{"formula": "Si-on-C substitutional center near the interface of SiO2 with the polar basal planes of 4H-SiC", "case": "4H-SiC(000-1) C face against SiO2, interface 2, 0.4 Å into the 4H-SiC, 4 Si nearest neighbours", "xc": "HSE", "remark": "one site in one model; one charge is only metastable; includes a wider rearrangement of the stack; this method missed its lab check", "thermodynamic transition level ε(+2/+1) relative to the 4H-SiC valence band maximum [eV]": -1.06, "+2/+1 defect level measured down from the conduction-band bottom of 4H-SiC [eV]": 4.19, "thermodynamic charge-state transition energy (+2/+1) measured from the valence band top of amorphous SiO2 [eV]": 1.30, "(+2/+1) charge transition level below the CBM of amorphous SiO2 [eV]": 6.18}